DFT results

With r²SCAN, we obtain for LaAu4Ge3 (space group P4/mmm) a heat of formation of -0.37 eV/atom. Calculations on SrPtGe2 (space group R-3m) with vdW-DF3-opt1 yield a heat of formation of -0.73 eV/atom. Calculations on WMo5N3 (space group P3m1) with LDA (remark: doubtful: it includes the strain energy of another functional's geometry) yield a heat of formation of -0.65 eV/atom. With r²SCAN, we obtain for Sr2CoVO6 (space group Fm-3m) a heat of formation of -2.62 eV/atom.